Calculated properties

Q: What does r2SCAN+rVV10 give for Bi1 Mn3 Na3 P2 (C2/m)?
A: The formation energy is -0.6 eV per atom.

Q: What does r2SCAN+U give for Br1 Cl5 Cr1 Mn2 (Pmn21)?
A: The largest altermagnetic splitting is 0.30 eV, the mean altermagnetic splitting is 0.116 eV and the lead of the best altermagnetic order over the best other is 7.0 meV per magnetic atom.

Q: What does r2SCAN+rVV10 give for UMn4P2 (P42/mnm)?
A: The largest atomic moment is 3.11 μB, the magnetisation is 0.00 T, the size of the spin polarisation at Fermi level is 0.0 % and the lead of parallel spins over the best other order is -185 meV per magnetic atom.

Task: estimate the the RPA on the volume (on PBEsol's orbitals) result for RbGaSnTe4 (I222).
Answer: volume by the RPA 38.37 Å³ per atom